| compound | symmetry | method | result |
|---|---|---|---|
| ScZrAl2 | P4/mmm | r²SCAN | electrons per atom (filled shells, Sc 3d) 1.9; band centre from the Fermi level (filled shells, Sc 3d) -1.59 eV; electrons per atom (filled shells, Zr 4d) 3.2; band centre from the Fermi level (filled shells, Zr 4d) -1.83 eV; electrons per atom (filled shells, Al 3p) 2.3; band centre from the Fermi level (filled shells, Al 3p) -2.60 eV |
| Sr<sub>6</sub>Ca<sub>2</sub>MnFe<sub>7</sub>O<sub>24</sub> | Cmm2 | r2SCAN+U | electrons per atom (filled shells, Mn 3d) 4.8; band centre from the Fermi level (filled shells, Mn 3d) -3.98 eV; electrons per atom (filled shells, Fe 3d) 5.6; band centre from the Fermi level (filled shells, Fe 3d) -6.03 eV; electrons per atom (filled shells, O 2p) 5.1; band centre from the Fermi level (filled shells, O 2p) -2.62 eV |
| Sr6Se5 | C2/m | r2SCAN+rVV10 | electrons per atom (filled shells, Se 4p) 5.4; band centre from the valence band top (filled shells, Se 4p) -3.51 eV |
| SrCaZnSbAs | Cmc2<sub>1</sub> | r2SCAN+rVV10 | electrons per atom (filled shells, As 4s) 1.8; band centre from the valence band top (filled shells, As 4s) -10.53 eV; electrons per atom (filled shells, As 4p) 4.8; band centre from the valence band top (filled shells, As 4p) -2.14 eV |